crystal & symmetry & case & functional & remark & result & lab value \\
\hline
In₂BP₃ & I-4m2, #119 & - & DFT (PBEsol) & - & formation energy 0.04 eV/atom & - \\
GaSb & I-4m2, #119 & - & r2SCAN meta-GGA & - & unit-cell parameter a 5.489 Å; lattice constant c 3.109 Å; crystallographic density Dx 6.789 g/cm^3; mean distance to the closest neighbouring atom 2.852 Å; shortest nearest-neighbor distance 2.852 Å & GaSb (zincblende, F-43m): density 5610 kg/m³ (298 K) \\
W₂S₂SeTe & P3m1, #156 & substitutional polonium impurity at the tellurium site (site 1 of 2), 1 in 8 & MN12-SX & - & calculated E_LUMO − E_HOMO 0.000 eV & - \\
Mg3Pd4Al2 & P-3m1 & neutral Al-on-Pd antisite (8-fold site), 36-atom cell, from the pure elements & DFT (PBEsol) & - & formation energy E_f 1.46 eV & - \\
Y₃ScTe₈ & C2, #5 & - & DFT-LDA & - & D(E) averaged from about 0.4 eV below to about 0.4 eV above EF 0.406 states/eV per atom & - \\
TiNbGaC & P-6m2 & Hf substituting for Nb, 1 in 8 & HSE06 hybrid DFT & - & D(E) averaged from about 0.4 eV below to about 0.4 eV above EF 0.235 states/eV per atom & - \\
KHgSe & - & thin film exposing the (001) face, about 7 Å thick (on the ordered crystal's own axes) & DFT-LDA & - & ionization potential (IP) 3.56 eV & - \\
Sc3SeS2 & Immm & - & optB86b-vdW & doubtful: it includes the strain energy of another functional's geometry & formation energy -1.94 eV/atom & - \\